DFT results

1. GeO2 on Ge(001), Ge dangling bond (backed by three Ge) (charge -1; 1.3 Å into the Ge from the interface; nearest its centre are Ge at 0.0 Å, Ge at 2.5 Å and Ge at 2.5 Å) in a stack: PBEsol on HSE06 geometries (remark: atoms' shifts narrowly missed their lab check; one small model of the interface) initial-state Ge 2p binding energy shift due to the defect, for a single atom 4.1 Å from the defect centre -0.20 eV
2. monoclinic HfO₂(001) bearing 7.6 bridging OH per nm² (hydroxylated), reaction O-AlMeCl* + H2O → O-AlCl(OH)* + CH4 (co-reactant's ligand exchange; following O-H* + AlMe2Cl → O-AlMeCl* + CH4; the grafted Al is bonded to two O and one OH of the surface), 1.06 nm² surface cell: RPBE//r2SCAN+rVV10 (remark: not checked against measurements) E_ads before reaction (negative = bound) -0.34 eV, net energy change from isolated reactants to isolated products -1.49 eV, reaction energy from separated reactants to separated products at the most favorable site found -1.93 eV, energy of reaction with all products still adsorbed, relative to the isolated reactants -1.30 eV, desorption energy E_des of the gaseous product -0.19 eV